First-principles data

transition-state theory with Eckart tunneling on ωB97M-V//ωB97X-D3(BJ) gives the reaction of BCl₂OCH₃ with CH₃OH to form BCl(OCH₃)₂ and HCl in the gas phase (remark: this method missed its lab check on rates) a log10 of the reaction probability per collision (100 °C, high-pressure limit) of -8.5, a log10 of the reaction probability per collision (200 °C, high-pressure limit) of -7.9, a log10 of the reaction probability per collision (300 °C, high-pressure limit) of -7.5 and a log10 of the reaction probability per collision (400 °C, high-pressure limit) of -7.2. transition-state theory with Eckart tunneling on ωB97M-V//ωB97X-D3(BJ) gives H₂S oxidative addition at the (acac)Rh fragment to form (acac)RhH(SH) in the gas phase (acac: acetylacetonate) (remark: this method missed its lab check on rates; in ωB97M-V at 300 °C it's limited by collisions, so only an upper bound; a ground state's spin is unsure; needs a change of spin, so may be far slower; overstated, as the saddle lies below the reactants; may be far slower at low pressure) a log10 of the reaction probability per collision (100 °C, singlet path, high-pressure limit) of 0.0, a log10 of the reaction probability per collision (200 °C, singlet path, high-pressure limit) of 0.0, a log10 of the reaction probability per collision (300 °C, singlet path, high-pressure limit) of 0.0 and a log10 of the reaction probability per collision (400 °C, singlet path, high-pressure limit) of 0.0. transition-state theory with Eckart tunneling on ωB97M-V//ωB97X-D3(BJ) gives the gas-phase ligand exchange MoO2F2 + SiH(CH3)3 → MoH(O)2F + SiF(CH3)3 (remark: not checked against measurements) a log10 of the reaction probability per collision (100 °C, high-pressure limit) of -11.4, a log10 of the reaction probability per collision (200 °C, high-pressure limit) of -10.2, a log10 of the reaction probability per collision (300 °C, high-pressure limit) of -9.4 and a log10 of the reaction probability per collision (400 °C, high-pressure limit) of -8.8.